Task: estimate the r²SCAN result for the (112) facet of Lu$_2$Cd(NO$_3$)$_8$ (I$\bar{4}$, tetragonal).
Answer: surface energy per unit area 0.1 J/m²

Task: estimate the r²SCAN+rVV10 result for the (0001) surface of HgSn2As2 (P-3m1).
Answer: work function Φ 4.3 eV

Q: What does r²SCAN give for Co$_3$B$_2$ (Cmc2$_1$, orthorhombic) (remark: the magnetic order is undecided)?
A: The maximum local magnetic moment is 1.51 μ_B, the saturation magnetic polarisation J$_s$ is 0.70 T, the absolute spin polarisation at the Fermi level is 45 % and the magnetic energy difference ΔE = E$_{other}$ − E$_{FM}$ (lowest-energy other order) is 3 meV per magnetic atom.

Q: What does r²SCAN+rVV10 give for CuTaF$_8$ (C222$_1$, orthorhombic)?
A: The V/N is 13 A^3/atom.

Task: estimate the r²SCAN+U result for V$_3$O$_4$ (P2, monoclinic).
Answer: maximum local magnetic moment 2.02 μ_B, saturation magnetic polarisation J$_s$ 0.16 T, absolute spin polarisation at the Fermi level 96 % and magnetic energy difference ΔE = E$_{other}$ − E$_{FM}$ (lowest-energy other order) -85 meV per magnetic atom

Task: estimate the r²SCAN+rVV10 result for Au$_2$CmBr$_5$ (P$\bar{1}$, triclinic).
Answer: heat of formation -1.1 eV per atom

Task: estimate the r²SCAN result for Li$_{10}$Rh$_2$H$_7$ (P3m1, trigonal).
Answer: V/N 9 A^3/atom

Q: What does r²SCAN give for Ba2Cu5O10 (P2/m)?
A: The shear modulus is 17 GPa and the tensile modulus is 46 GPa.